Crystal; Space group; System; Theory; Remark; Surface formation energy [J m⁻²]; expt.
SnGaAg2Sr; Imm2; (010) surface, film thickness 9.0 Å; PET-OMAD-S (machine-learned potential); -; 0.8; -
Al2Zn2Ca; P4/nmm; (110) surface, film thickness 4.1 Å; r²SCAN+D3(BJ); -; 1.2; -
Ta; P63/mmc; (0001) surface, film thickness 5.0 Å; MS0; doubtful: it includes the strain energy of another functional's geometry; 3.5; Ta (bcc, Im-3m): mean surface energy = 2.9 J/m² (best value, extrapolated to 0 K)
PbCaBa; P4/nmm; (101) surface, film thickness 13.3 Å; rev-vdW-DF2; -; 0.8; -
Zn6IrCa2; P-3m1; (0001) surface, film thickness 6.0 Å; MACE-MPA-0 (machine-learned potential); -; 0.8; -
ordered SrSe0.8Te0.2; I4/m; (100) surface, film thickness 5.0 Å; GAM; doubtful: it includes the strain energy of another functional's geometry; 0.4; -
ordered Ta0.5Nb2.5W; I4/mmm; (100) surface, film thickness 11.4 Å; PET-MAD-S 1.6 (machine-learned potential); -; 2.5; -
LaVO4; I41/a; (001) surface, 14.8 Å film; PBEsol; -; 0.7; -